Computed values

the reaction CH2NC(CH3)NC* → CHNC(CH3)NC* + H* on Rh(111)
functional: RPBE//rev-vdW-DF2
remark: not checked against measurements
ΔE_rxn (species adsorbed separately): -0.19 eV

gaseous AsF2Cl⁺, doublet, cation of: chlorodifluoroarsine
functional: ωB97X-D3(BJ)
ZPE correction: 0.172 eV

NiAl (Pm-3m), interstitial F, most stable site, F next to 2 Al and 2 Ni, F taken from F2 gas
functional: PBEsol on rescaled r2SCAN geometries
remark: not checked against measurements
dissolution energy neglecting zero-point vibrations: 0.24 eV
energy of solution corrected for zero-point vibrations using r2SCAN frequencies: 0.27 eV

a-InGaO (In:Ga = 3:1), Ga atom (bonded to 4 O at 1.78 to 1.90 Å), quenched sample no. 4, free of defects
functional: r2SCAN
remark: such values missed their lab check; a learned potential made the glass
nuclear quadrupole coupling constant C_Q of ⁷¹Ga: -18.5 MHz
asymmetry parameter of the nuclear quadrupole interaction: 0.66

the gas-phase dissociation Ru(O)H2 → Ru(O)H + H
functional: PBE0-D3(BJ)//ωB97X-D3(BJ)
remark: not checked against measurements
dissociation energy at 0 K: 2.66 eV

diamond-cubic Ge, germanium interstitial, at the measured lattice, charge +1, spin 1/2, about Cs symmetry, nucleus: Ge with 4 Ge at 2.41 to 2.45 Å, 2.41 Å from the atom with the most spin
functional: HSE06
remark: this charge is never the stable one; the isotropic part lacks core polarization
a_iso(⁷³Ge): -17.1 MHz
anisotropic ⁷³Ge hyperfine coupling constant b (A∥ = a + 2b): -2.76 MHz

BeO (P63mc), IDB* inversion domain boundary on (11-20)
functional: r2SCAN
excess volume per unit fault area, ΔV/A: 0.025 Å

beta-Ga2O3 (C2/m), aluminum–vacancy complex (Al_Ga–V_Ga), charge -1, spin 1, on the Ga site with 4 O at a mean 1.84 Å and the Ga site with 4 O at a mean 1.84 Å, about C2h symmetry, nucleus: O with 2 Ga at 1.97 Å, with the most spin, mean of 2 alike
functional: r2SCAN on HSE06 geometries
remark: in a test radical the isotropic part was over 25% off the all-electron value
isotropic ¹⁷O hyperfine constant A_iso: -51.0 MHz
uniaxial hyperfine constant b of the oxygen-17 nucleus (A∥ = a + 2b): -65.0 MHz

gas-phase dissociative electron attachment e⁻ + Hdmae → (CH3)2NCHCH2OH⁻ + H, parent molecule: 2-dimethylaminoethanol
functional: ωB97M-V//ωB97X-D3(BJ)
remark: not checked against measurements
thermochemical onset at 0 K: 3.60 eV

gas-phase dissociative ionization e⁻ + Me2C=CH2 → CH3C(CH)CH3⁺ (rearranged) + H + 2 e⁻, parent molecule: isobutene
functional: PBE0-D3(BJ)//ωB97X-D3(BJ)
thermochemical onset at 0 K: 11.69 eV

HfO2(-111) (monoclinic, initially bare) after O → S substitution at 0.8 nm⁻², reaction O(surface) + H2S(g) → S(surface) + H2O(g), lateral cell area of 1.31 nm²
functional: RPBE//r2SCAN+rVV10
remark: not checked against measurements
mean reaction energy between zero coverage and this coverage: -0.26 eV

gas-phase dissociation Ta(NtBu)(OH)2⁺ → Ta(NtBu)(OH)⁺ + OH
functional: ωB97M-V//ωB97X-D3(BJ)
remark: not checked against measurements
energy of dissociation at 0 K: 5.23 eV

H_i in a-In-Zn-O (In:Zn = 5:1), EF − E_CBM = 0, Δμ = 0 with respect to ½H2
functional: HSE06 (relaxed in HSE06)
remark: a learned potential made the glass; not checked against measurements
standard deviation over samples of the formation energy at the most stable site, charge +1: 0.06 eV
standard deviation across samples of the formation energy at the most stable site in charge state -1 (hydride only for charge -1): 0.12 eV

gaseous GaH(OH2), name: aquahydridogallium
functional: ωB97X-D3(BJ)
Ga Hirshfeld charge: 0.07 e
charge from Hirshfeld population analysis on the lone H bound to the central Ga: -0.22 e
Hirshfeld charge on the aqua ligand: 0.15 e

anosovite-type Ta3N5, hafnium replacing tantalum, substitutional on Wyckoff site 4c, surrounded by 6 nitrogen atoms at a mean 2.08 Å, atoms taken from and returned to the pure elements
functional: HSE06
remark: a hybrid suits this metal reservoir poorly; not checked against measurements
defect formation energy at mid-gap: -0.52 eV
preferred defect charge q with the electron chemical potential at mid-gap: -1 e
formation energy at the VBM for charge state +3: -2.43 eV
formation energy at the VBM for charge state -1: 0.61 eV

Cl substituting for Si at the tetragonal MoSi2(110)/N-terminated TiN(111) coincidence interface, areal solute density 1/0.71 nm⁻², commensurate 4:9 surface cells, θ = 0.1°, ε(TiN) = 0.9%, 0.6%
functional: r2SCAN
remark: not checked against measurements; an idealized interface, with no sites tried inside the TiN
lowest segregation energy, referenced to a substitutional site in bulk MoSi2 (negative values favour segregation): -3.13 eV

A15 Nb3Bi, r²SCAN geometry
functional: PBEsol
⟨vF⟩: 3.42 ×10⁵ m/s

SiO2 on Si0.75Ge0.25(001) strained to the silicon lattice, Si dangling bond (backed by two Si and one Ge, a model of the Pb1 centre) near the interface, 1.0 Å into the Si0.75Ge0.25 from interface 1, total charge 0, reaction: Si• + H2O → Si-OH + H
functional: HISS
remark: one path at one site in one model; the released atom ends up bonded, not free; not checked against measurements
energy barrier from the initial state to the transition state: 2.10 eV
energy of the transition state relative to the final state: 2.11 eV
reaction energy: -0.01 eV

gas-phase dissociation Hf(NMe2)3 → Hf(NMe2)2 + NMe2
functional: PBE0-D3(BJ)//ωB97X-D3(BJ)
remark: not checked against measurements
dissociation energy at 0 K: 3.75 eV

InGaZnO4 (P2/m), phosphorus replacing oxygen, Ga and Zn ordered in rows, charge +2, spin 1/2, on the O site with 2 Ga and 2 Zn at a mean 2.03 Å, about C1 symmetry, nucleus: O with 1 Ga at 1.96 Å and 3 In at 2.18 to 2.33 Å, 2.77 Å from the atom with the most spin
functional: PBEsol on HSE06 geometries
remark: this charge is never the stable one
isotropic ¹⁷O hyperfine constant A_iso: -6.50 MHz
uniaxial hyperfine constant b of the oxygen-17 nucleus (A∥ = a + 2b): -6.69 MHz
quadrupolar coupling constant χ of oxygen-17: -1.58 MHz
local spin population from Voronoi analysis: 0.042 electrons

InSb-I, carbon replacing antimony
functional: r2SCAN+rVV10 with HSE06 band edges
remark: this method missed its lab check
q_max (stable charge states): 0.00 e
minimum stable charge state: -1 e

bare W(110) surface, reaction AlEt3 → AlEt2* + Et* (AlEt3 = triethylaluminium) at a full inhibitor layer of (dimethylamino)trimethylsilane (bound by SiMe3(NMe2) → SiC5H14N* + ½ H2; 2.0 per nm²), less one molecule per cell,, in-plane cell area 1.48 nm², pressure of the gas 10 Pa
functional: transition-state theory on optB88-vdW//r2SCAN+rVV10
remark: not checked against measurements; the product can fall back, so it assumes a further step that takes 1 s; with estimated vibrations
lg(r_net / s⁻¹) per site, competing pathways excluded, T = 150 °C: -0.3
lg(r_net / s⁻¹) per site, competing pathways excluded, T = 250 °C: -0.1
lg(r_net / s⁻¹) per site, competing pathways excluded, T = 350 °C: 0.0

B interstitial in an Mo(110)-electroded amorphous Al2O3 stack, 1.6 Å from the outermost electrode layer at interface 1, areal density 8.9×10¹³ cm⁻²
functional: LAK
remark: one site in one model; unstable Bader basins
Bader electrons gained by the electrode from the defect: -0.93
Q_Bader(B): -2.32 e

CH3NC(CH3)NCH2* dissociation to CH2NC(CH3)NCH2* + H* on Ni-terminated δ-Ni2Si(100) (cell axes ordered b < a < c)
functional: harmonic transition-state theory on optB88-vdW//rev-vdW-DF2
remark: the same calculation in rev-vdW-DF2 missed its lab check on barriers
200 °C forward rate constant, log10(k/s⁻¹): 0.6
300 °C forward rate constant, log10(k/s⁻¹): 2.5
400 °C forward rate constant, log10(k/s⁻¹): 3.9
log10(k_rev/s⁻¹) at 300 °C, per site at unit coverages: 8.3
log₁₀ of the surface reaction probability per collision from the gas phase at 300 °C: 0.0

dissociative electron attachment to gas-phase CF2ClBr yielding F⁻ and CFClBr
functional: PBE0-D3(BJ)//ωB97X-D3(BJ)
remark: not checked against measurements
thermochemical onset at 0 K: 1.49 eV

a stack of ZrO2/SiO2 on Si(001), interface 2, the first interface of SiO2 with ZrO2
functional: r2SCAN
remark: one small model of the interface; the same calculation in HSE06 missed its lab check
VBO, E_VBM(a-SiO2) − E_VBM(a-ZrO2): -0.24 eV
ΔEC = EC(a-ZrO2) − EC(a-SiO2): -2.13 eV

diamond cubic Si, tantalum interstitial, charge +1, spin 1, about C3v symmetry, nucleus: Si with 4 Si at 2.33 to 2.36 Å, 4.82 Å from the atom with the most spin, mean of 3 alike
functional: PBEsol on HSE06 geometries
remark: the ground state is unsure; sensitive to the k-mesh; the isotropic part lacks core polarization
²⁹Si isotropic hyperfine coupling constant: -9.15 MHz
²⁹Si anisotropic HFCC A_aniso (A∥ = A_iso + 2A_aniso): -1.32 MHz

the gas-phase reaction HF + cyclo[CH2SiH2CH2SiH2] → CH3SiH2CH2SiH2F, second reactant: a molecular model of a carbosilane ring of two Si; surface modeled: a low-k organosilicate
functional: r2SCAN-D4//ωB97X-D3(BJ)
remark: not checked against measurements
H(products) − H(reactants) at 298 K: -220.1 kJ/mol

tBuNHNH2 adsorbed on α-cristobalite SiO2(101) with 4.9 single silanols per nm², undissociated, 0.61 molecules/nm²
functional: rev-vdW-DF2//r2SCAN+rVV10
remark: the same calculation in r2SCAN+rVV10 missed its lab check
adsorption energy (negative if bound): -0.99 eV

gas-phase dissociative electron attachment e⁻ + Cu(vtms) → Cu⁻ + SiMe3(vinyl), vtms: vinyltrimethylsilane
functional: PBE0-D3(BJ)//ωB97X-D3(BJ)
remark: not checked against measurements
thermochemical onset at 0 K: -0.69 eV

InMe2Cl adsorbed on bare Cu(111), coverage 1.14 per nm², reacted: split into InCH3 (on Cu), CH3 (on Cu) and Cl (on Cu), 1 In-C and 1 In-Cl bonds opened
functional: r2SCAN+rVV10
net Bader charge on the adsorbate's original atoms: -0.52 e
work function change upon adsorption: -0.74 eV

reaction in which Br2 in water oxidizes the germanium–tellurium bond of the GeTe model cluster GeH2(OH)-TeGeH3, with 3 extra water molecules treated explicitly, 1 mol L⁻¹ etchant, oxidation via a multistep mechanism
functional: PBE0-D3(BJ)/SMD//B3LYP-D4
remark: this method missed its lab check
complexation free energy at 25 °C (reactant complex minus separated reactants): 16.9 kJ/mol
free energy of the intermediate before bond cleavage with respect to the isolated reactants at 25 °C: -70.9 kJ/mol
product-complex free energy at 25 °C, referenced to the free reactants: -149.1 kJ/mol